Computed values

With r²SCAN+U+rVV10, we obtain for BrMnO₃Sr₂ in P4/nmm a free-carrier plasma frequency of 1.05 eV, an RMS Fermi velocity of 2.23 ×10⁵ m/s, a bulk resistivity × electron mean free path of 123 ×10⁻¹⁶ Ω m², a smallest principal plasma frequency of 0.21 eV, an ωp,max of 1.28 eV and a resistivity–mean free path product along the best axis of 85.0 ×10⁻¹⁶ Ω m². Calculations on Ti5CuGa3 in P63/mcm with r²SCAN yield a free-carrier plasma frequency of 2.18 eV, an RMS Fermi velocity of 2.01 ×10⁵ m/s, a bulk resistivity × electron mean free path of 22.8 ×10⁻¹⁶ Ω m², a smallest principal plasma frequency of 1.51 eV, an ωp,max of 3.12 eV and a resistivity–mean free path product along the best axis of 12.1 ×10⁻¹⁶ Ω m².